DFT results

crystal  space group  system  functional  electronic DOS in a window of about ±0.4 eV centered on the Fermi energy [states/eV per atom]
NbPt3  I4/mmm  neutral B interstitial, 36-atom cell  r2SCAN  0.527